DFT results

Task: estimate the HSE result for tetragonal Cs₂TaOBr₅ (I4mm) (P = 6 GPa).
Answer: a-axis length 6.958 Å, c-axis lattice parameter 10.16 Å, density ρ 5.820 g/cm^3, avg. NN distance rNN 2.587 Å, d_min(Ta–first shell) 1.740 Å and maximum first-shell bond length around tantalum 1.740 Å